Simulation summary

| compound | symmetry | theory | average volume per atom [Å³/atom] |
|---|---|---|---|
| SrMgCdP2 | No. 14 | DFT-r2SCAN | 23 |
| Bi2MgO4 | No. 135 | DFT-HSE06 | 16 |
| NaGdGe38Se8S32 | No. 2 | DFT-r2SCAN | 22 |
| BaHf2TiN4 | No. 166 | DFT-r2SCAN | 13 |